Compound & Case & Theory & Remark & Result \\
\hline
amorphous SiO2 surface bearing 4.1 OH groups per nm² & reaction O-H* + Hf(NMe2)4 → O-Hf(NMe2)3* + HNMe2 (Hf(NMe2)4 = tetrakis(dimethylamido)hafnium) at a full inhibitor layer of butyl(dimethylamino)dimethylsilane (bound by SiMe2(nBu)(NMe2) + H* → SiC6H15* + C2H7N; 2.1 per nm²), less one molecule per cell,, 1.45 nm² of surface per supercell & HSE06-D3(BJ)//r2SCAN+rVV10 & not checked against measurements; from a constrained structure, not a true saddle; one patch of a glass that a learned potential made; the slab has a lower form & transition-state energy (relative to the separated reactants) -1.02 eV; activation barrier (from the adsorbed state) 0.18 eV \\
beta-Si3N4 (0001) with 6.0 OH and 6.0 NH groups per nm² & reaction O-[C4H12NSi]* + HfCl4 → O-HfCl3* + [C4H12NSi]Cl at a full inhibitor layer of bis(dimethylamino)dimethylsilane (bound by SiMe2(NMe2)2 + H* → SiC4H12N* + C2H7N; 2.0 per nm²), less one molecule per cell,, 1.50 nm² of surface per supercell & rev-vdW-DF2//r2SCAN+rVV10 & not checked against measurements; the slab has a lower form & transition-state energy (relative to the separated reactants) 2.12 eV; activation barrier (from the adsorbed state) 3.56 eV; reaction energy (from the separated reactants to the adsorbed products) -0.19 eV; reaction energy (from the separated reactants to the separated products) 0.51 eV \\
clean (110) surface of tungsten & reaction Ru(tmm)(CO)3 → C7H5O3Ru* + H* (by C-H scission; Ru(tmm)(CO)3 = tricarbonyl(trimethylenemethane)ruthenium) at a full inhibitor layer of acetylacetone (enol) (bound by Hacac → C5H7O2* + ½ H2; 2.7 per nm²), less one molecule per cell,, 1.48 nm² of surface per supercell & rev-vdW-DF2//r2SCAN+rVV10 & not checked against measurements & transition-state energy (relative to the separated reactants) -3.91 eV; activation barrier (from the adsorbed state) 0.36 eV; shift of the transition-state energy by the inhibitor (inhibited less uninhibited surface, each at its best site) 1.09 eV; reaction energy (from the separated reactants to the adsorbed products) -4.49 eV \\
clean (0001) surface of ruthenium & reaction Ti(NMe2)4 → C8H23N4Ti* + H* (by C-H scission; Ti(NMe2)4 = tetrakis(dimethylamido)titanium) at a full inhibitor layer of acetylacetone (enol) (bound by Hacac → C5H7O2* + ½ H2; 2.5 per nm²), 1.57 nm² of surface per supercell & rev-vdW-DF2//r2SCAN+rVV10 & not checked against measurements; the inhibitors move aside, over an unknown barrier & transition-state energy (relative to the separated reactants) 0.85 eV; activation barrier (from the adsorbed state) 1.63 eV; shift of the transition-state energy by the inhibitor (inhibited less uninhibited surface, each at its best site) 3.49 eV \\